Simulation summary

Migration of the zinc interstitial in tetragonal Zn3BeS4 (space group I-42m) (ion charge: 2, path: the easiest that leads in all three directions) was studied in r2SCAN on a learned potential's paths, where its migration barrier in all three directions equals 0.68 eV.

The (001) surface of NdRuAsO (space group P4/nmm) (ending in As over 2 Ru and, on the other side, ending in Nd over 2 O) was studied in r2SCAN, where its mean surface energy equals 1.26 J/m² and its mean tensile surface stress averaged over directions equals -1.0 N/m.

Within r2SCAN+U, the (110) spinel zinc ferrite surface (outermost layer a half-occupied layer of O, subsurface a half-occupied layer of Fe, a half-occupied layer of O and ZnFeO2) is found to have a surface energy of 1.55 J/m2.

Within r2SCAN+rVV10 with HSE06 band edges, the S_{Ge} defect in tetragonal germanium disulfide (space group P42/nmc) is found to have a transition level above valence band (-1/-2) of 1.66 eV and a transition level below conduction band (-1/-2) of 0.61 eV.

the (110) monoclinic indium telluride chloride surface (space group P21/c) (outermost layer Cl, subsurface TeCl, from the bulk band edges) was studied in r2SCAN+rVV10, where its electron affinity equals 4.61 eV.

the (010) triclinic silver dichromate surface (space group P-1) (outermost layer a half-occupied layer of O, subsurface O, from the bulk band edges) was studied in r2SCAN, where its electron affinity equals 5.59 eV.

The (210) surface of PtAsP (space group P213) (ending in P over half a plane of Pt, As, As and As, from the bulk band edges) was studied in HSE06, where its electron affinity equals 4.46 eV.

the (011) orthorhombic LaMg5Ir2 surface (space group Immm) (outermost layer a half-occupied layer of La, subsurface Mg) was studied in r2SCAN, where its tensile surface stress averaged over directions equals 0.5 N/m.